First-principles data

We ran r2SCAN+U on CsF22Fe3Ti3 (P1, No. 1) and found that its modulus of rigidity (G) is 12 GPa and its Young's modulus of elasticity is 31 GPa. When Os3Ru6Sb4Ti7 (R3m, No. 160) is calculated with DFT-r2SCAN, the modulus of rigidity (G) is 105 GPa and the Young's modulus of elasticity is 270 GPa. When Pb3Cu3(PO4)4 (C2/c) is calculated with r2SCAN+rVV10, the modulus of rigidity (G) is 33 GPa and the Young's modulus of elasticity is 86 GPa. We ran DFT-r2SCAN on OZr3 (P6222, No. 180) and found that its modulus of rigidity (G) is 66 GPa and its Young's modulus of elasticity is 170 GPa.